First-principles data

Compound, Space group, Theory, Remark, E_f [eV per atom]
Sr12Ag3Pt, R-3, DFT-r2SCAN, -, -0.23
Na3CaYS4, P-43m, DFT-r2SCAN, -, -1.58
Sr2MgSb2, Cmc21, SCAN+rVV10, doubtful: it includes the strain energy of another functional's geometry, -1.03
WHfTeS3, Cm, rev-vdW-DF2, doubtful: it includes the strain energy of another functional's geometry, -0.94